Computed values

[r2SCAN+rVV10] CH3-passivated Si(111) with one CH3 per outermost Si atom, etch step (*Si)3Si(CH3) + HF(g) → (*Si)2SiF(CH3) + *SiH (HF breaking the Si-Si back bond), periodic slab with a lateral area of 1.15 nm² (remark: not checked against measurements): E_ads of the reactant (negative if bound) = -0.16 eV, reaction energy ΔE_r (product relative to isolated reactants) = 0.08 eV
[RPBE//r2SCAN+rVV10] NH2-covered α-cristobalite SiO2(101) (4.9 groups per 100 Å²), reaction N-H* + Si2Cl6 → N-Si(SiCl3)Cl2* + HCl (first ligand exchange; SiCl3 = trichlorosilyl), 1.63 nm² slab cell (remark: not checked against measurements; the surface is metastable, as it has a lower form): reactant adsorption energy (negative if bound) = 0.75 eV, E_rxn (separated products vs. separated reactants) = 0.85 eV, reaction energy ΔE, separated reactants → separated products, at the most favorable site found = 0.63 eV, reaction energy from separated reactants to adsorbed products, before desorption = 0.91 eV, desorption energy of the volatile product = -0.06 eV
[HSE06-D3(BJ)//r2SCAN+rVV10] Si0.5Ge0.5(100)-(2×1), with one H on each dimer atom, etch step (*GeH)(*Si)2SiH + H2O(g) → (*Si)2SiH(OH) + *GeH2 (H2O breaking the Si-Ge dimer bond), at the Si that starts bonded to H at 1.49, Si at 2.35, Si at 2.36 and Ge at 2.46 Å, whose 2.46 Å bond breaks, 1.22 nm² cell (remark: not checked against measurements; one random arrangement of the alloy): E_ads of the reactant (negative if bound) = -0.18 eV, reaction energy ΔE_r (product relative to isolated reactants) = -0.62 eV
[rev-vdW-DF2//r2SCAN+rVV10] bare W(110) surface, reaction Ru(dmbd)(CO)3 → Ru(dmbd)(CO)2* + CO* (dissociative adsorption; dmbd = 2,3-dimethylbutadiene), 1.13 nm² slab cell (remark: not checked against measurements): reactant adsorption energy (negative if bound) = -4.95 eV, ΔE_rxn from the separated reactants to the product = -4.61 eV